DFT results

Al7P2Bi3Sb2 in R3m by r²SCAN => density 4.782 g/cc, average nearest-neighbor distance 2.566 angstrom, cell length a 4.279 angstrom, c-axis lattice parameter 73.68 angstrom, avg. NN distance at the Bi site (4 neighbors) 2.693 angstrom
NbGeAs in I4mm by LDA => density of states N(E) averaged over approximately EF ± 0.2 eV 0.456 states/eV per atom, mean magnitude of the group velocity on the Fermi surface 6.069 10⁵ m/s
Ga5Al3TeSe7 in P3m1 by PET-OMat-S+D3(BJ) (machine-learned potential) => modulus of rigidity (Hill average) 16.25 GPa, isotropic Young's modulus in the Voigt–Reuss–Hill (VRH) scheme 41.18 GPa, elastic constant C11 86.69 GPa, elastic constant C12 24.94 GPa, elastic constant C13 10.93 GPa, elastic constant C33 32.97 GPa
AgCd2AlTe4 in I-42m by r²SCAN => calculated bandgap energy 1.39 eV